aqueous cleavage of the Si-Si bond of Si(OH)-Si at a corner of a ten-atom cage cut from silicon and capped with H, as on a (111) face (a cluster model of silicon) by F⁻ with NH4⁺, 1 M pre-complexed etchant, +3 explicit H2O, associative route / PBE0-D3(BJ)/SMD//B3LYP-D4 (remark: this method missed its lab check) / Gibbs energy of activation at 25 °C taken as the largest increase from the reactants or any preceding minimum 69.4 kJ/mol / common logarithm of the transition-state theory (TST) rate per bond per second with 1 molar pre-associated etchant at 25 °C 0.6
zinc monoxide (ZnO), C on the O site (C(O)), q = +4, C displaced from the lattice site on relaxation, similar to a vacancy–interstitial complex / r2SCAN + T-matrix (remark: not checked against measurements; the defect's scattering is probably a little low; a charged defect's resonance can depend on the cell's size; rough, as an atom is too loosely held to be harmonic) / lowest phonon scattering resonance frequency (sharp or broad) from phase-shift analysis 0.70 THz